First-principles data

compound & symmetry & case & functional & τ_true at shear strain γ = 1.4% [GPa] & τ_true at shear strain γ = 3.5% [GPa] & τ_true at shear strain γ = 7% [GPa] & τ_true at shear strain γ = 10.5% [GPa] & τ_true at shear strain γ = 14% [GPa] & τ_true at shear strain γ = 17.5% [GPa] \\
\hline
gallium(III) nitride (GaN) & P63mc, no. 186 & ordered alloy with In substituting for 1 of 4 Ga atoms, WZ, Ga3InN4 cell, P3m1, net charge 0, full In (0001) planes, pure shear on the (10-10)[-12-10] slip system, other σ_ij relaxed & PBEsol & 1.23 & 3.06 & 5.97 & 8.63 & 10.9 & 12.8 \\